DFT results

Within r²SCAN ΔSCF on r²SCAN+rVV10 geometries, a surface Si atom (bonded to 4 Ni and Si, and to Cl of the adsorbate; 0.1 Å above the adsorbate-free surface's top heavy atom) beside reacted GaCl3 (split into Cl2Ga (on Ni and Si) and Cl (on Si)) on bare NiSi(010), in the setting Pnma, whose b is the shortest axis (coverage 0.89 per nm²) (remark: its lab check passed, but had no case like this; the thin slab distorts; the surface is metastable, as it has a lower form; other products may be lower) is found to have a core-level Si 2p3/2 binding energy (from the Fermi level, calibrated to one measured line) of 99.77 eV, a core-level Si 2p3/2 binding-energy shift (relative to the substrate's own line) of 0.21 eV, an initial-state part of the Si 2p3/2 shift (relative to the substrate's own line) of 0.11 eV and a final-state (screening) part of the Si 2p3/2 shift (relative to the substrate's own line) of 0.10 eV.
polar orthorhombic (Pca21) ZrO2 with Ca on 6.25% of the cation sites and W on 6.25% of the cation sites (stress-free, one quasi-random Zr28Ca2W2O64 cell) was studied in hybrid DFT (HSE06) (remark: not checked against measurements), where its Hill bulk modulus equals 173 GPa and its Hill shear modulus equals 96 GPa.
subsurface nitrogen occupying an interstitial position in Cu(100) (1.7 nitrogen atoms per nm², in the most stable of the sites lying 2.15 to 4.3 Å under the surface) was studied in BEEF-vdW on rescaled rev-vdW-DF2 geometries (remark: the same calculation in rev-vdW-DF2 missed its lab check on pure metals), where its absorption energy (N taken from gaseous NH3 minus 3/2 H2, negative if exothermic) equals 2.84 eV and its energy relative to N on the surface equals 1.19 eV.
the gas-phase dissociative electron attachment e⁻ + AcOtBu → (CH3)3COC(O)CH2⁻ + H (parent molecule: tert-butyl acetate) was studied in B2GP-PLYP-D3(BJ)//ωB97X-D3(BJ) (remark: not checked against measurements), where its thermochemical threshold energy at 0 K equals 2.49 eV.
a free-standing (112) slab of tetragonal (P42/nmc) ZrO2 with 8 cation layers (indexed with a = 3.6 Å, b = 3.6 Å, c = 5.2 Å, coverage of 3 HF per 37 Å² on each surface) was studied in r²SCAN on r²SCAN+rVV10 geometries (remark: not checked against measurements), where its energy of the crystal that it was cut from relative to the bulk monoclinic (P21/c) phase equals 79.8 meV per cation.
Within RPBE//rev-vdW-DF2, the reaction HCl* → Cl* + H* on Mo/N-terminated β-Mo2N(001) (remark: not checked against measurements) is found to have a reaction energy (each species adsorbed separately) of -1.79 eV.
Within hybrid DFT (HSE06), missing O atom near the interface of amorphous Al2O3 with amorphous SiO2 (at a depth of 2.1 Å in amorphous Al2O3 from interface 2, 3-fold coordinated by Al) (remark: one site in one model; shallow levels aren't counted; includes a wider rearrangement of the stack; a lower structure may be missing) is found to have a stable charge with the Fermi level at the VBM of amorphous Al2O3 of 2 e and a stable charge with the Fermi level at the CBM of amorphous Al2O3 of -2 e.
Within DD-PBE0 on r²SCAN+rVV10 geometries, rutile-phase TiO2 with 1 substitutional Hf on the Ti sublattice per 8-formula-unit supercell (biaxially strained (001) film, ε = +2%, space group C2) (remark: not checked against measurements) is found to have a calculated band gap of 3.37 eV.